Computed values

Task: estimate the r2SCAN+rVV10 result for In3AlO6 [R3].
Answer: hole conductivity effective mass (directional harmonic mean) 2.676 m₀

Task: estimate the DFT (LDA) result for a 2D sheet of HSi3 [P-3m1, trigonal] (2 layers).
Answer: hole conductivity effective mass (directional harmonic mean) 0.220 m₀

Task: estimate the revTPSS result for Ge2S5SbSc [P3m1, trigonal].
Answer: hole conductivity effective mass (directional harmonic mean) 0.589 m₀

Q: What does PBE+D3(BJ) give for a 2D sheet of I-Cu2S4W [I-42m, tetragonal] (2 layers)?
A: The hole conductivity effective mass (directional harmonic mean) is 0.756 m₀.

Task: estimate the rev-vdW-DF2 result for a 2D sheet of α-MoO3 (2 layers).
Answer: hole conductivity effective mass (directional harmonic mean) 1.190 m₀

Task: estimate the PBEsol+D3 result for InAlO3 [R3c] (remark: doubtful).
Answer: hole conductivity effective mass (directional harmonic mean) 2.921 m₀

Task: estimate the DFT-PBE result for a 2D sheet of ordered Sb2Se1.5Te1.5 [Pm, monoclinic] (1 layer).
Answer: hole conductivity effective mass (directional harmonic mean) 0.643 m₀

Task: estimate the r2SCAN+D3(BJ) result for a sheet of BiSbSeTe2 [Pm] (2 layers) (remark: doubtful).
Answer: hole conductivity effective mass (directional harmonic mean) 1.873 m₀